Calculated properties

Task: estimate the r2SCAN result for CrRh3 in Pm-3m.
Answer: cell volume per atom 14 Å3/atom

Task: estimate the r2SCAN result for Ca$_8$InN$_4$ in I4/m.
Answer: cell volume per atom 21 Å3/atom

Q: What does r2SCAN give for WNi$_{12}$Ga$_3$ in P4/mmm?
A: The cell volume per atom is 11 Å3/atom.

Q: What does r2SCAN give for SrNiIn$_4$ in Cmcm?
A: The cell volume per atom is 23 Å3/atom.

Q: What does r2SCAN give for Sr2CaBN3 in P4/mmm?
A: The cell volume per atom is 17 Å3/atom.

Q: What does r2SCAN give for NiPt$_5$Zn$_6$ in P2/m?
A: The cell volume per atom is 14 Å3/atom.

Q: What does r2SCAN+rVV10 give for Cs$_2$CaPaS$_4$ in P2/m?
A: The cell volume per atom is 30 Å3/atom.

Task: estimate the r2SCAN result for YNi4Rh in Cmmm.
Answer: cell volume per atom 14 Å3/atom

Task: estimate the r2SCAN result for CaZrAs$_2$ in R3m.
Answer: cell volume per atom 24 Å3/atom

Q: What does r2SCAN give for rhombohedral K₂NaPu₃O₁₂ in R3̄m?
A: The cell volume per atom is 16 Å3/atom.

Q: What does r2SCAN give for K$_3$InO$_3$ in P$\bar{1}$?
A: The cell volume per atom is 20 Å3/atom.

Q: What does r2SCAN give for La$_3$Pd$_3$Zn in Cmcm?
A: The cell volume per atom is 24 Å3/atom.